compound; symmetry; case; functional; remark; conduction-band effective mass [m_e]
WSSe; Pmma; sheet, 4 layers; rev-vdW-DF2; doubtful; 0.46
Rh₃CoTe₄Br₄; R3m, rhombohedral; -; HLE17; -; 0.96
Sn₄MnTeSe₄; I4/m, tetragonal; -; r2SCAN; doubtful; 0.25
ordered In₀.₄Ga₀.₆P₀.₈As₀.₂; Imm2, orthorhombic; -; r2SCAN; -; 0.09
ReK₂RbO₄; I4̄, tetragonal; -; PBEsol; doubtful; 2.65
Cs2NiCl5; I4mm; -; PBEsol; -; 1.88
ordered Mg₀.₇₅Zn₀.₂₅WO₄; C2, monoclinic; -; PBEsol; -; 2.02
Mn₂MgO₈; P3̄m1, trigonal; -; mTASK; -; 3.40
ordered ZrPdSn₀.₂₅Ge₀.₂₅Si₀.₅; Pm, monoclinic; -; r2SCAN; -; 0.66
Cd₄OSe₂S; Pc, monoclinic; -; PBEsol; -; 0.05
GaAgP₂SeS₅; P1, triclinic; -; r2SCAN+D3(BJ); -; 0.35
GeBi₂Se₄; R3m, rhombohedral; -; r2SCAN+rVV10; -; 0.59
Mg4Si3GeP2As6; P1; -; PBEsol; -; 0.35
ZrPt2Se5Te; Cm; -; r2SCAN+D3(BJ); doubtful; 1.54
InSnI3; R-3; -; EV93; -; 0.72
MnS2O6F2; P-3; sheet, 3 layers; rVV10; doubtful; 7.16